According to harmonic transition-state theory on rev-vdW-DF2, the reaction Si2Cl6* → 2 SiCl3* on Si-terminated IrSi(011) (axes b < a < c) precovered with 2.5 CH2CHCH2 per nm² (simulation cell of 1.57 nm² in the surface plane) (remark: this method missed its lab check on clean surfaces' barriers; the barrier may be too high, as the path starts above the reactants' lowest state; the barrier may be too low, as DFT didn't follow the whole path; may be too fast, as any rise to the separated fragments isn't counted) has a log10 of the forward rate constant in s⁻¹ (200 °C) of -9.8, a log10 of the forward rate constant in s⁻¹ (300 °C) of -5.5, a log10 of the forward rate constant in s⁻¹ (400 °C) of -2.5 and a log10 of the reaction probability per collision from the gas (300 °C, if the layer doesn't block it) of -18.4. According to RPBE on r²SCAN geometries, Bi diffusion via vacancies in tantalum nitride (TaN) (space group P-6m2, No. 187) (substitutional on the N site, paired with a N vacancy, chemical potentials limited by the elemental phases or spontaneous vacancy formation, competing compounds neglected) (remark: the same calculation in r2SCAN missed its lab check; a structure wasn't relaxed in its final electronic state; diffusion in real samples may be far faster) has an activation energy of diffusion with equilibrium vacancies (Ta-rich) of 5.89 eV and an activation energy of diffusion with equilibrium vacancies (N-rich) of 7.78 eV. At the DFT (r2SCAN) level, a Ga dangling bond (backed by three N) with added H near the interface of Al2SiO5 on GaN(0001) (0.8 Å into the GaN from interface 1, the Ga face, (0001), of GaN against Al2SiO5) (remark: one site in one model; a lower structure may be missing; a form with H as a separate proton is probably lower; not checked against measurements) shows a binding energy (positive if bound) relative to interstitial H 5.1 Å into the GaN (Fermi level at the VBM of GaN) of -1.47 eV. At the binary-encounter-Bethe (BEB) theory on G0W0 levels//ωB97X-D3(BJ) level, gaseous PdCp(OH) (name: (cyclopentadienyl)(hydroxo)palladium) (remark: not checked against measurements; a ground state's spin is unsure) shows a peak total electron-impact ionization cross section of 20.6 Å² and an electron energy at the peak of the ionization cross section of 78 eV. At the HSE06 ΔSCF on r²SCAN+rVV10 geometries level, a C atom (bonded to H and 2 C; one of 4 alike) of intact adsorbed benzotriazole on amorphous HfO2 bearing 6.7 OH groups per square nanometer (surface concentration Γ = 0.84 nm⁻²) (remark: not checked against measurements; one small patch, and a learned potential made the glass) shows a core-level C 1s binding-energy shift (relative to C bonded to H and 2 C in gaseous benzotriazole, a mean over 4 such atoms) of -0.74 eV. According to transition-state theory on HSE06-D3(BJ)//r²SCAN+rVV10 with a ωB97M-V cluster correction, the etch step (*O)SnF3 + H2O(g) → *OH + SnF3(OH)(g) (H2O breaking the last Sn-O back bond; once the site has reacted with 2 HF; Sn in place of the reacting Si atom; the site also has a dative bond to *OH) on hydroxylated α-cristobalite SiO2(101) (4.9 OH/nm², single silanols) (periodic slab with a lateral area of 1.63 nm²) (remark: r2SCAN+rVV10 missed its lab check on barriers; a higher saddle may lie on the way; other bonds change too; the products lie above the transition state; the saddle may be that of another motion; this method's largest rise lies between other states) has a log10 of the rate of crossing the barrier in s⁻¹ (from the gas at 1 Torr, per free site, 250 °C) of 2.2, a log10 of the rate of crossing the barrier in s⁻¹ (from the gas at 1 Torr, per free site, 600 °C) of 2.4, a log10 of the rate constant of crossing the barrier in s⁻¹ (from the adsorbed state, 25 °C) of -0.4, a log10 of the rate constant of crossing the barrier in s⁻¹ (from the adsorbed state, 250 °C) of 5.9 and a log10 of the rate constant of crossing the barrier in s⁻¹ (from the adsorbed state, 600 °C) of 9.2. According to binary-encounter-Bethe (BEB) theory on G0W0 levels//ωB97X-D3(BJ), gaseous LaPhCl2 (name: dichloro(phenyl)lanthanum) (remark: not checked against measurements) has a total electron-impact ionization cross section at 70 eV of 26.8 Å², a total electron-impact ionization cross section at 100 eV of 25.6 Å², a total electron-impact ionization cross section at 200 eV of 19.8 Å², a total electron-impact ionization cross section at 500 eV of 11.4 Å² and a total electron-impact ionization cross section at 1000 eV of 6.82 Å². According to LAK on r²SCAN geometries, a Zn atom (bonded to 4 O; 3.90 Å from the defect) at an O vacancy holding one H (charge -1; as H on metal; the missing O was bonded to 1 In, 1 Ga and 1 Zn; nearest metals In at 1.8 Å, Zn at 2.1 Å, Ga at 2.3 Å, In at 3.2 Å and In at 3.3 Å) in amorphous In-Ga-Zn oxide (In:Ga:Zn = 2:3:1) (remark: such values missed their lab check; a learned potential made the glass; it may ionize in a larger cell; metals trap two of the electrons, and in HSE06 such forms are almost never as stable as charge +1; includes a lasting rearrangement of the glass; the sign means little, as η is near 1) has a quadrupole coupling C_Q of ⁶⁷Zn of -19.2 MHz.